Q: What does DFT (r2SCAN) give for AlSr2NbO6 (I4/mmm) (P4/mmm order with 100% unlike pairs)?
A: The computed band gap is 3.46 eV.

Task: estimate the DFT (LDA) result for monoclinic Cs3RbRhO4 (Cm, no. 8) (shear strain of +5.4% between the [010] and [100] directions).
Answer: magnetic moment 0.33 μB per atom

Task: estimate the vdW-DF3-opt1 result for tetragonal Ta3Ni2 (I4/mmm, no. 139).
Answer: N(E) within ~0.2 eV of E_F 0.748 states/eV per atom

Task: estimate the PBEsol+DMFT result for monoclinic CuZnS2O8 (C2/m, no. 12) (biaxially strained by +0.75% in the (001) plane).
Answer: largest paramagnetic-state d-shell local moment at long times 0.963 μB and largest unscreened (instantaneous) d-shell local moment 0.986 μB

Task: estimate the MACE-MPA-0 (machine-learned potential) result for tetragonal PbGeSi4N8 (I-4, no. 82) (shear strain of +3% between the [100] and [001] directions).
Answer: strain energy 3.583 meV/atom and τ_shear 3.393 GPa

Task: estimate the DFT-PBEsol result for orthorhombic ordered Sn0.25Ge0.75S (Pmmm, no. 47).
Answer: wavenumber of the lowest-lying optical phonon at the Brillouin zone centre (negative if imaginary) -115.8 cm-1

Q: What does HSEsol give for monoclinic YScAl4N6 (Pm, no. 6) (-1.2% [001] uniaxial strain)?
A: The computed minimum direct energy gap is 2.337 eV.

Task: estimate the MS-PBEl result for AlB2-type ZrB2 (P6/mmm) (+2% uniaxial strain along [0001], other dimensions held).
Answer: computed band gap 0.00 eV

Q: What does r2SCAN+rVV10 give for rhombohedral Ta4MoTe10 (R3m, no. 160)?
A: The computed band gap is 0.00 eV.

Q: What does rev-vdW-DF2 give for HT-copper(I) cyanide (using the AgCN cell parameters)?
A: The computed band gap is 2.70 eV.

Q: What does MACE-MPA-0 (machine-learned potential) give for rhombohedral Sc3YSe3S3 (R3, no. 146)?
A: The B_0 is 66 GPa.

Q: What does PET-OMat-S (machine-learned potential) give for tetragonal MoNi4 (I4/m, no. 87) (under uniaxial strain of +1.5% in the [110] direction, other dimensions fixed)?
A: The strain energy is 2.587 meV/atom and the σ (uniaxial, tension positive) is 4.690 GPa.